Computed values

Formula; Symmetry; Case; Functional; Result
Sr2CeO4; Pbam; (110) surface; r²SCAN; E_surf 1.05 J m-2
Pd3Te4; R-3m; spin-orbit: if heavy; the bands' velocities (r2SCAN, with PBEsol's spin-orbit correction); plasma energy ħω_p (r2SCAN) 4.67 eV
iridium germanide Ir3Ge7; Im-3m; (110) facet; r²SCAN; work function Φ 4.46 eV
lithium manganese aluminum oxide Li3MnAl3O8; R-3m; -; r2SCANh; magnetic moment per atom 0.00 μB/atom